Simulation summary

cubic CsPd2H [Fd-3m, no. 227] was studied in r2SCAN, where its cell volume per atom equals 18.9 Å3/atom. Within r2SCAN, tetragonal ZrTi2Ru [P4mm, no. 99] is found to have a cell volume per atom of 17.3 Å3/atom. Within PBEsol, RuTaCN [Amm2] is found to have a cell volume per atom of 10.3 Å3/atom. monoclinic BiPTe2IBr [Pm, no. 6] was studied in HSE06+D3(BJ), where its cell volume per atom equals 30.7 Å3/atom. Within N12, orthorhombic In2Ga2AsBi3 [Pmm2, no. 25] is found to have a cell volume per atom of 32.8 Å3/atom. tetragonal LaNi2Ga2 [I4/mmm, no. 139] was studied in PBEsol, where its cell volume per atom equals 17.1 Å3/atom. Within LDA, zinc-blende GaSb [F-43m] (at 3 GPa) is found to have a cell volume per atom of 26.3 Å3/atom. Within r2SCAN, orthorhombic MgLa2 [Cmcm, no. 63] is found to have a cell volume per atom of 34.0 Å3/atom.